r2SCAN meta-GGA gives AlSb (F-43m) (in tension along [110], other stresses relaxed) an initial modulus of elasticity of 86 GPa.

r2SCAN meta-GGA gives GaSb (F-43m) (in tension along [211], other stresses relaxed) an initial modulus of elasticity of 89 GPa.